At the r2SCAN with HSE06 band edges level, a V$_{H}$ center in rhombohedral K$_{2}$Sn(NH$_{2}$)$_{6}$ (R$\bar{3}$) (18f (0.04, 0.76, 0.3), at equilibrium with the competing phases the host would decompose into) shows a formation energy ΔE$_{f}$ with the Fermi level at the center of the bandgap of 1.91 eV.

At the HSE06 level, an Y$_{Ge}$ center in alpha-germanium monotelluride (remark: further charges may be stable) shows a (+1/0) donor level above the valence band of 0.73 eV and a (+1/0) donor level below the conduction band of 0.00 eV.

At the r2SCAN level, rhombohedral CaGa$_{2}$As$_{2}$O$_{7}$ (0001) (R32) (half a layer of Ca termination above 3 O) shows a specific surface energy of 0.78 J m-2.

According to r2SCAN with HSE06 band edges, interstitial H in Mg6TiO8 (Fm-3m) has a zero-phonon line energy E$_{ZPL}$ for capture of a hole by the defect with charge 0 of 4.60 eV, a relaxation energy for hole capture in charge state 0 of 0.91 eV, a mean phonon energy of the q → q + 1 hole-capture transition with q = 0 of 74 meV, a lower bound on the Huang–Rhys factor S for hole capture in charge state 0 of 12.3, a classical hole capture barrier (q = 0) of 3.76 eV and an E$_{em}$ (radiative h⁺ capture, initial charge 0) of 3.70 eV.

According to r2SCAN, the (010) surface of MoO3 (Pc) (ending in O over MoO, from the bulk band edges) has an electron affinity χ of 6.12 eV. Experimentally, MoO3 (Pnma) has an electron affinity of 6.4 eV.

According to HSE06, tetragonal ordered Mg$_{0.5}$Zn$_{0.5}$O (101) (I$\bar{4}$2d) (half a layer of O termination above Mg, O and Zn, from the bulk band edges) has an IP of 7.01 eV.

According to r2SCAN, cubic calcium nitride fluoride (210) (Fd$\bar{3}$m) (Ca termination above Ca$_{2}$N$_{2}$F$_{2}$, from the bulk band edges) has an electron affinity χ of 0.63 eV.

At the r2SCAN level, cubic ordered GaAs$_{0.25}$P$_{0.75}$ (100) (P$\bar{4}$3m) (half a layer of AsP termination above 2 Ga) shows a surface LUMO depth below the bulk conduction band minimum of 0.25 eV and an isotropic surface stress f (tensile positive) of 1.5 N/m.

According to HSE06, Al on Si's site next to As on Si's site in 4H-SiC (P63mc) has a pair binding energy (p-type limit, E$_{F}$ = E$_{v}$, isolated defects minus complex) of 0.28 eV, a pair binding energy (E$_{F}$ = E$_{v}$ + E$_{g}$/2, isolated defects minus complex) of 0.45 eV, a pair binding energy (n-type limit, E$_{F}$ = E$_{c}$, isolated defects minus complex) of 0.45 eV and a pair binding energy (neutral defects, isolated defects minus complex) of 3.42 eV.

According to r2SCAN with HSE06 band edges, a H$_{i}$ center in orthorhombic SrSc$_{2}$S$_{4}$ (Pnma) (optimal growth conditions for forming the defect) has a formation energy ΔE$_{f}$ with the Fermi level at the center of the bandgap of 1.40 eV.

At the r2SCAN+rVV10 level, β-vanadia shows an enthalpy of formation of -2.49 eV/atom. Experimentally, V2O5 (Pmmn) has a formation enthalpy of -1550.6 kJ/mol (298.15 K, combustion calorimetry).

At the r2SCAN+rVV10 with HSE06 band edges level, Zn on In's site in zinc-blende InSb (F-43m) (in the growth that favours it most) shows a formation energy ΔE$_{f}$ with the Fermi level at the center of the bandgap of 0.18 eV.